When a neutral Bi vacancy in Y5Si2Bi in I4/mcm (Bi-rich) is calculated with r²SCAN (remark: ends as Si on Bi's site, 4.5 Å from a vacancy of Si), the E_form is 3.58 eV.
We ran r²SCAN on a neutral Sn vacancy in LaCuSn in P6_3/mmc (Sn-rich) (remark: ends as Cu on Sn's site beside a vacancy of Cu) and found that its E_form is 2.67 eV.
When a neutral Al vacancy in In3AlAs4 in P-43m (Al-rich) is calculated with r2SCAN+rVV10 (remark: ends as As on Al's site beside a vacancy of As), the E_form is 3.88 eV.
When a neutral Si vacancy in Cu2SiS3 in Cmc2_1 (Si-rich) is calculated with r²SCAN (remark: ends as Cu on Si's site beside a vacancy of Cu), the E_form is 2.20 eV.
When a neutral Sn vacancy in Cu2ZnSnS4 (copper zinc tin sulphide) in I-42m (Sn-rich) is calculated with r²SCAN (remark: ends as Cu on Sn's site beside a vacancy of Cu), the E_form is 2.30 eV.
When a neutral Mn vacancy in Mn2FeAl3 in P4/mmm (Mn-rich) is calculated with r²SCAN (remark: ends as Fe on Mn's site beside a vacancy of Fe), the E_form is 1.03 eV.
We ran r²SCAN on a neutral Zr vacancy in Zr2V2C3 in C2/m (Zr-rich) (remark: ends as V on Zr's site, 4.4 Å from a vacancy of V) and found that its E_form is 5.73 eV.
We ran r²SCAN on a neutral Ca vacancy in Ca2InN in Cmcm (4c site (0, 0.28, 0.25), under Ca-rich conditions) (remark: ends as In on Ca's site beside a vacancy of In) and found that its E_form is 2.15 eV.
When a neutral Sn vacancy in stannite copper manganese tin selenide in I-42m (Sn-rich) is calculated with r²SCAN (remark: ends as Mn on Sn's site beside a vacancy of Mn), the E_form is 1.79 eV.
We ran r²SCAN on a neutral In vacancy in Sc5Rh2In4 in Pbam (site 4h at 0.2 0.57 0.5, In-rich) (remark: ends as Rh on In's site beside a vacancy of Rh) and found that its E_form is 1.90 eV.
We ran r²SCAN on a neutral Ir vacancy in pyrochlore bismuth iridate (Ir-rich) (remark: ends as Bi on Ir's site beside a vacancy of Bi) and found that its E_form is 2.15 eV.
When a neutral Lu vacancy in CaLu2O4 in Pnma (4c site (0.08, 0.25, 0.39), under Lu-rich conditions) is calculated with r²SCAN (remark: ends as Ca on Lu's site, 3.8 Å from a vacancy of Ca), the E_form is 11.76 eV.
When a neutral Ge vacancy in Sn3GeO8 in Immm (Ge-rich) is calculated with r²SCAN, the E_form is 11.57 eV.
When a neutral Al vacancy in 3R-copper aluminum dioxide (Al-rich) is calculated with r²SCAN (remark: ends as Cu on Al's site, 4.3 Å from a vacancy of Cu), the E_form is 7.65 eV.
When a neutral Ge vacancy in Cu2CdGeSeS3 in Cm (Ge-rich) is calculated with r²SCAN (remark: ends as Cu on Ge's site beside a vacancy of Cu), the E_form is 2.10 eV.
When a neutral Si vacancy in 8H-SiC in P63mc (site 2b at 1/3 2/3 0.75, Si-rich) is calculated with r²SCAN, the E_form is 7.55 eV.